Computed values

compound, space group, system, functional, remark, CBM effective mass [m_e]
CCl2F3I, Cmce, -, r2SCAN+rVV10, doubtful, 3.39
rhombohedral BeHgZn2Se4, "R3m, #160", under uniaxial strain of +1% in the [0001] direction, r2SCAN meta-GGA, -, 0.11
monoclinic C2HgN2S2, "C2/m, #12", -, r2SCAN+D4, -, 0.92
Mg2SnSiN4, I-42m, at 3 GPa, HSE06 hybrid DFT, -, 0.27
monoclinic C2H5N3S3, "Cc, #9", -, OFR2, -, 2.91
C9H6CrO3, P21/m, at 2 GPa, r2SCAN+rVV10, -, 2.14
trigonal ordered Rb0.5K2.5P, "P3m1, #156", -, PBEsol+D3(BJ), doubtful: the gap is so narrow that the bands may be inverted, 0.14
monoclinic ordered Ga0.5Al0.5N, "Cm, #8", -, DFT-LDA, -, 0.25
tetragonal Hf2ZrSiO8, "P-42m, #111", -, r2SCAN meta-GGA, -, 2.15
cubic BaSrScFeO6, "F-43m, #216", -, HSE06 hybrid DFT, not the ground state; doubtful, 0.62
CCl2F2, Fdd2, at 3 GPa, rev-vdW-DF2, -, 2.26
orthorhombic Na2CdBr4, "Cmmm, #65", "uniaxial ε_[001] = -2.25%, ε_⊥ = 0", DFT-LDA, -, 0.31